According to hybrid DFT (HSE06), O_Sb in cubic Al4Sb3As [P-43m] has a transition level (+/-) above E_v of 0.78 eV and a transition level (+/-) below E_c of 0.65 eV.